Computed values

Formula; Symmetry; Case; Theory; Remark; K0 [GPa]; lab value
V2Fe; P-3m1, No. 164; -; SevenNet-l3i5 (machine-learned potential); -; 143; -
Mg5FeNi2O8; P4/mmm, No. 123; -; PBEsol; not the ground state; 154; -
LaMnTiGe2; I-4m2, No. 119; -; r2SCAN; doubtful; 85; -
Pt2Ag; I4/mmm, No. 139; -; PBEsol; -; 217; -
Fe2RuAl3; P4/mmm, No. 123; -; PET-OMat-S (machine-learned potential); -; 154; -
Pt2Ni3Ge4; P3m1, No. 156; -; r2SCAN; -; 162; -
CaCu2Al; P63/mmc, No. 194; -; PET-OMAD-S (machine-learned potential); -; 53; -
NbCu7; Fm-3m, No. 225; -; HSE06; doubtful; 123; -
Nb2Mo5; C2/m; -; MACE-MPA-0 (machine-learned potential); -; 288; -
Ba4Hf3TiO11; P4mm, No. 99; -; MACE-MPA-0 (machine-learned potential); -; 134; -
B5AlSb3As3; P3m1, No. 156; -; MACE-MPA-0 (machine-learned potential); doubtful: the cell is unstable against strain in DFT; 111; -
GaAl3BP5; R3m, No. 160; -; GFN1-xTB (tight binding); -; 81; -
DyCu2Pb; Fm-3m, No. 225; -; r2SCAN; -; 69; -
Mn6CN2; P-31m, No. 162; pressurized to 10 GPa; MACE-MPA-0 (machine-learned potential); -; 214; -
V3Cu; Pm-3m, No. 221; -; PET-OMAD-S (machine-learned potential); -; 183; -
Hf2Co3Fe; R-3m, No. 166; -; SevenNet-l3i5 (machine-learned potential); -; 175; -
LiBiO3; R3c; -; PBEsol; -; 97; -
Ce2Pt4ZnAl3; P-4m2, No. 115; -; PET-OMat-S (machine-learned potential); -; 109; -
Sb4SSe5; C2/m, No. 12; -; PET-OMAD-S (machine-learned potential); -; 32; -
NiPtGe4; P21212, No. 18; -; r2SCAN; -; 122; -
MgCd2ZnS4; P-42m, No. 111; using the MgCd2ZnSe4 cell parameters; PBEsol; -; 33; -
RuPd2Si4; R-3m; -; MACE-MPA-0 (machine-learned potential); -; 148; -
LiNaBi2S4; P2/m, No. 10; using the LiNaBi2Se4 cell parameters; PET-MAD-S 1.6 (machine-learned potential); -; 26; -
Pd3Zn8; C2/m, No. 12; -; PBEsol; -; 136; -
YCrRh6; P4/mmm, No. 123; -; MACE-MPA-0 (machine-learned potential); -; 192; -
Co5Ga6; Immm, No. 71; -; PET-OMat-S (machine-learned potential); -; 150; -
Pd4In3; R-3, No. 148; -; PBEsol; -; 136; -
Sc8ZrP6; R-3, No. 148; pressurized to 1.5 GPa; PBEsol; -; 78; -
NaSbSe2; C2/c; -; PBEsol; -; 25; -
titanium (Ti); Fm-3m, No. 225; -; PET-OMat-S (machine-learned potential); -; 85; Ti (P63/mmc): bulk modulus 107.7 GPa (293 K)
Ga6N3PAs2; P3m1, No. 156; -; PET-OMAD-S (machine-learned potential); -; 98; -
Rh8AgAu; P2/m, No. 10; -; PBEsol; -; 252; -